Calculated properties

aqueous half-reaction [RuF2(H2O)4]²⁺ + e⁻ ⇌ [RuF2(H2O)4]⁺; r²SCAN-D4/SMD//B3LYP-D4 with 12 explicit outer waters (remark: the method's mean absolute error on like measurements is 0.30 V; a structure keeps a stray imaginary mode); standard-state reduction potential referenced to SHE 0.75 V
decomposition of surface-bound Ta(CH₃)₃Cl₂ to surface-bound Ta(CH₃)₂Cl₂ and CH₃ on aluminum-terminated Al₃Ta(110); rev-vdW-DF2 (remark: this method missed its lab check; an adsorbed state has a lower form, perhaps behind a barrier; DFT didn't follow the whole path); activation energy from the adsorbed reactant 0.34 eV
N vacancy near the interface of SiO₂ deposited on the polar faces of GaN, depth 3.9 Å in GaN, interface 1 = Ga-polar (0001) GaN meeting SiO₂, 4 Ga nearest neighbours; HSE06 (remark: one site in one model; a metastable level; not converged with the cell's size; this method missed its lab check); vertical transition level relative to the valence band maximum of GaN, q = +3 → +2 1.52 eV; relaxation energy after the vertical transition from charge +3 to +2 0.95 eV; vertical transition level relative to the valence band maximum of GaN, q = +2 → +3 -0.34 eV; relaxation energy after the vertical transition from charge +2 to +3 0.91 eV; mass-weighted displacement ΔQ between charge states +3 and +2 4.1 amu^½ Å
monoclinic zirconium(IV) oxide, native Zr interstitial (Zrᵢ), charge +4, atom: O with 4 Zr at 1.98 to 2.28 Å, 2.0 Å from the defect; PBEsol ΔSCF on r²SCAN geometries (remark: such values missed their lab check); oxygen 1s core-electron binding energy minus its value at the same site in the defect-free lattice 1.58 eV; O 1s core-level binding energy shift relative to the average over O sites in the perfect crystal 1.36 eV
initially bare Cu(111), after adsorbing 13.7 I per nm², 0.66 nm² cell; r²SCAN+rVV10 (remark: a rebuilt layer, which a real surface needn't reach; r2SCAN+rVV10's magnetism here may be an artefact); mean Bader charge of lifted surface Cu bonded to 3 I from the added atoms, before modification -0.03 e; Bader charge after modification (mean), lifted surface Cu bonded to 3 added I 0.43 e; Cu–Cu distance prior to modification, averaged over the intact back bonds of a lifted surface Cu that ends up bound to 3 added I 2.517 Å; mean Cu–Cu back-bond length after modification (intact bonds, lifted surface Cu bound to 3 added I) 2.455 Å
HBr(ads) → Br(ads) + H(ads) on Mo(110) with 3.6 Br atoms per nm² preadsorbed, simulation cell of 1.12 nm² in the surface plane; rev-vdW-DF2 (remark: this method missed its lab check on clean surfaces' barriers; any barrier to entering the layer is left out; the saddle is mainly another motion than the bond's breaking); energy of the activated complex relative to the reactant in the gas phase -0.52 eV
Mo(CO)₆ on Si₀.₅Ge₀.₅(100)-(2×1):Cl, one Cl on every dimer atom, associative (non-dissociative) adsorption at 0.82 nm⁻²; HSE06-D3//r²SCAN+rVV10 (remark: not checked against measurements; one random arrangement of the alloy); binding energy to the surface (negative if bound) -0.48 eV
(110) face of rutile TiO₂ without adsorbates, etch step Br2(g) → Br (on 1 O) + Br (on 1 Ti) (Br2 breaking its Br-Br bond), lateral cell area of 1.15 nm²; ωB97M-V//r²SCAN+rVV10 (remark: not checked against measurements; sensitive to the slab's thickness); adsorption energy E_ads prior to reaction, with negative values for exothermic adsorption -0.71 eV; energy change from the separated reactants to the product -0.39 eV
O vacancy with added N near the amorphous SiO₂/amorphous InGaZnO₄ interface, distance from interface 1 into the amorphous InGaZnO₄: 2.2 Å; HSE06 (remark: one site in one model; a lower structure may be missing; a nearby site is lower; a lower state of another sort isn't counted; includes a wider rearrangement of the stack; an unsure charge correction; not checked against measurements); binding energy of N relative to a free N atom (positive if bound), Fermi level at the VBM of amorphous InGaZnO₄ 5.69 eV; energy gain on capture of a free N atom (positive if bound), Fermi level at the centre of the a-InGaZnO₄ gap 3.06 eV
gas-phase dissociation CHF=CF⁻ → C2F2⁻ + H, parent molecule: 1,2-difluorovinyl radical; ωB97M-V//ωB97X-D3(BJ) (remark: not checked against measurements); dissociation energy at 0 K 4.20 eV
CH₃CH₂CH₃* → CH₃CH₂CH₂* + H* on the Si-terminated (101̄1) surface of hexagonal MoSi₂; r²SCAN+rVV10//rev-vdW-DF2 (remark: the same calculation in rev-vdW-DF2 missed its lab check); activation energy from the adsorbed reactant 1.46 eV; energy of the activated complex relative to the reactant in the gas phase 1.13 eV
InGaZnO₄ quenched into the amorphous state at 3 K ps⁻¹, nearest metal to an H on metal at an O vacancy holding one H (charge +1); LAK ΔSCF on r²SCAN geometries (remark: not checked against measurements; a learned potential made the glass; most sites include a lasting rearrangement of the glass); Ga 2p binding energy shift scatter (1σ, 9 sites where the selected atom is Ga) 0.23 eV
Si₄O₅N₂ on (001)-oriented Si, Si atom (bonded to 1 H at 1.60 Å and 3 Si at 2.34 to 2.35 Å; bonded to the added H; 8.8 Å into the Si from the interface) at interstitial H (charge +1; 8.0 Å into the Si from the interface) in a stack; HSE06 (remark: one small model of the interface); IAO partial charge on Si in the ground state 0.22 e
titanium monosilicide [Pnma, no. 62], H in an interstitial position (Hᵢ), lowest-energy site, H coordinated by 4 Ti and 4 Si, relative to gas-phase H₂; PBEsol on rescaled r²SCAN geometries (remark: not checked against measurements); solution energy without ZPE correction -0.01 eV; solution energy including r2SCAN zero-point energy 0.03 eV
a-InGaZnO (In:Ga:Zn = 5:1:3), O atom (bonded to 2 In, 1 Ga and 1 Zn; 2.54 Å from the defect) at interstitial H (charge -1; as H on metal; nearest metals In at 1.8 Å, Ga at 2.0 Å, Ga at 2.6 Å, Zn at 2.8 Å and In at 3.4 Å); HSE06 on r²SCAN geometries (remark: such values missed their lab check; a learned potential made the glass; usually not the lowest form at this charge); oxygen-17 quadrupolar coupling C_Q 2.67 MHz
bare W(110), reaction Mo(CO)6 → Mo(CO)5* + CO* at a full inhibitor layer of bis(dimethylamino)dimethylsilane (bound by SiMe2(NMe2)2 → SiC4H12N* + C2H6N*; 1.3 per nm²), 1.48 nm² cell; r²SCAN+rVV10 (remark: not checked against measurements; other bonds change too; the inhibitors move aside, over an unknown barrier; the top may be a constrained point on the way into the layer); transition-state energy relative to the separated reactants -0.27 eV; shift of the transition-state energy by the inhibitor, inhibited less uninhibited surface, each at its best site 5.33 eV
transfer of one hydrogen atom from adsorbed CH₃NCH₂ to the Mo/N-terminated β-Mo₂N(001) surface to leave adsorbed CH₂NCH₂; harmonic transition-state theory on optB88-vdW//rev-vdW-DF2 (remark: the same calculation in rev-vdW-DF2 missed its lab check on barriers); log₁₀ of the forward rate constant kf (s⁻¹) at 200 °C 6.6; log₁₀ of the forward rate constant kf (s⁻¹) at 300 °C 7.6; log₁₀ of the forward rate constant kf (s⁻¹) at 400 °C 8.4; log10 of the reaction probability per incident gas molecule at 300 °C 0.0
one scandium atom on a suspended hexagonal BN single layer with a four-atom nanopore centred on a missing N site, its three neighbours also missing; HSE06+rVV10 on r²SCAN+rVV10 geometries (remark: the same calculation in r2SCAN+rVV10 missed its lab check); adsorption energy at the most stable site, relative to the isolated atom (positive = bound) 11.57 eV; transition-state energy for penetration relative to the free atom -11.58 eV; energy at the global minimum site vs. adatom on the pristine sheet -11.29 eV; energy at the through-sheet saddle point with respect to an adatom on the defect-free sheet -11.30 eV
diamond cubic Si [Fd-3m], Mn on Si's site, charge +1, spin 1, about Td symmetry; HSE06 (remark: may be spin-contaminated); net spin magnetization summed over all Mn sites 4.03 electrons; net spin magnetization summed over all Si sites -2.03 electrons
clean TiSi₂(001) with the C54 structure, reaction Ru(tmm)(CO)3 → Ru(tmm)(CO)2* + CO* (with further changes of bonds; Ru(tmm)(CO)3 = tricarbonyl(trimethylenemethane)ruthenium), lateral cell area: 1.57 nm²; r²SCAN+rVV10 (remark: this method missed its lab check on barriers; a higher saddle may lie on the way; other bonds change too; the slab has a lower form); activation barrier from the adsorbed state 0.59 eV; transition-state energy relative to the separated reactants -2.39 eV
TiO₂ (rutile phase, 8-f.u. supercell, 2 Ti replaced with Sn), disorder modeled by one unstressed quasirandom cell, P1 space group, ideal rutile frame with b ≥ a; LDA (remark: not checked against measurements; functionals disagree on how polar it is; the cell is polar, so this may be a frozen ferroelectric's response; undoped rutile TiO2 comes out much too soft; includes local shifts around the defects); ionic polarization calculated from formal charges 4.6 μC/cm²
polar orthorhombic (Pca21) Hf0.5Zr0.5O2 with Ge on 3.12% of the cation sites, stress-free, one quasi-random Zr16Hf15GeO64 cell, lowest unconstrained path found for polarization reversal in 32 formula units; LDA (remark: not checked against measurements); switching barrier Eb 31.0 meV per formula unit
one Y atom on free-standing pristine hexagonal bilayer SiO2, at its deepest site; r²SCAN+rVV10; d⊥ from the sheet mid-plane 2.59 Å; Bader partial charge of yttrium 1.54 e; Hirshfeld spin population of Y, N↑ − N↓ 0.81 μ_B; total magnetization 1 μ_B; distance of closest approach between Y and O atoms 2.27 Å; distance of closest approach between Y and Si atoms 3.07 Å
second transition state in the aqueous cleavage of the Ga-O bond of Ga(OH)F(H2O)-OGa(OH)2(H2O) (a cluster model of Ga2O3) by H2O2 (keeping its O-O bond), 3 further explicit waters, etchant at 1 mol/L, a path on which the metal first binds the new group; at this point: Ga-O breaks; B3LYP-D4/C-PCM; interatomic distance r(Ga-O) for the bond to the departing group 2.856 Å; imaginary frequency magnitude 81 1/cm
fcc iridium [Fm3̄m, no. 225]; r²SCAN+SOC + Boltzmann transport; λ_mfp at 295 K, from ρλ/ρe-ph 7.39 nm; current-weighted mean electron scattering length λ_mfp at 295 K 7.90 nm
NH₂/NH-terminated amorphous Si₃N₄ (4.3 NH₂/nm², 4.3 NH/nm²), reaction MeSO3H → O3SMe* + H* (by O-H scission, opening one of the surface's Si-N bonds; MeSO3H = methanesulfonic acid), lateral cell area: 1.16 nm²; r²SCAN+rVV10 (remark: one patch of a glass that a learned potential made; the slab has a lower form); H–N separation at the saddle point for the bond that forms 1.01 Å; O–Si separation at the saddle point for the bond that forms 1.76 Å; dTS(O–H) of the bond cleaved in the reaction 2.83 Å; dTS(N–Si) of the bond cleaved in the reaction 2.63 Å; lower limit of the transition-state imaginary frequency 118 1/cm
gas-phase dissociative ionization e⁻ + Ru(Me-amd)2(CO)2 → Ru(Me-amd)(CO)2⁺ + Me-amd + 2 e⁻, Me-amd: N,N'-dimethylacetamidinato; ωB97M-V//ωB97X-D3(BJ) (remark: not checked against measurements; a ground state's spin is unsure); thermochemical threshold Eth(0 K) 10.11 eV
amorphous In-Ga-Zn oxide (In:Ga:Zn = 1:3:2), O atom (bonded to 1 In and 2 Ga at 1.84 to 2.35 Å), defect-free, quenched sample 7; r²SCAN with semicore states (remark: such values missed their lab check; a learned potential made the glass); oxygen-17 quadrupolar coupling C_Q 5.98 MHz
H-covered 4H-SiC(112̄0), reaction SiH3(g) + H* → SiH4(g) (abstraction by a radical) at a surface Si atom, 1.07 nm² slab cell; RPBE//r²SCAN+rVV10 (remark: not checked against measurements); E_ads of the unreacted molecule (negative = bound) 0.07 eV; energy of reaction between isolated reactants and isolated products -0.19 eV; reaction energy ΔE, separated reactants → adsorbed products (before desorption) -0.09 eV; ΔE_des of the gaseous product -0.09 eV
breaking of the Ge-Si bond in a cluster model of SiGe, GeH(SiH₃)₂-SiH₃, on reaction with HF₂⁻ in the aqueous phase, reactants plus 3 explicit H2O, etchant conc. 1 M, direct non-adduct route; ωB97M-V/SMD//B3LYP-D4 (remark: this method missed its lab check); ΔGRC relative to isolated reactants (T = 25 °C) 30.2 kJ/mol; Gibbs energy of the transition state relative to the separated reactants (Si-F forms, Ge-F forms, Ge-Si breaks and H transfer, 25 °C) 167.3 kJ/mol; free energy of the product complex with respect to the isolated reactants at 25 °C 25.6 kJ/mol
Ru(0001) (clean surface), C atom (in C6H14NSi; bonded to H, N and 2 C; one of 2 alike) of reacted SiH3(NiPr2) (split into C6H14NSi (on Ru) and 3 × H (on Ru)), at a coverage of 0.99/nm²; r²SCAN on r²SCAN+rVV10 geometries (remark: other products may be lower); Bader atomic charge q(C) in the electronic ground state 0.40 e
a-InGaZnO (In:Ga:Zn = 4:1:1), O atom (bonded to 4 In; 3.47 Å from the defect) at interstitial H (charge +1; as a hydroxyl; nearest metals In at 2.4 Å, In at 2.8 Å, In at 2.8 Å, In at 2.9 Å and Ga at 3.0 Å); LAK on r²SCAN geometries (remark: such values missed their lab check; a learned potential made the glass); oxygen-17 quadrupolar coupling C_Q -1.72 MHz